DFT results

Fe2Ti3O8 (C2/m) by r²SCAN => electronic density of states near the Fermi level (within about 0.4 eV) 0.214 states/eV per atom, electron spin polarization in an energy window around E_F -85.27 %, largest local magnetic moment (spin contribution) 3.695 μ_B
AuIn3 (Fm-3m, No. 225) by WC => electronic density of states near the Fermi level (within about 0.4 eV) 0.408 states/eV per atom, max. Γ phonon freq. (computed cell) 108.3 cm-1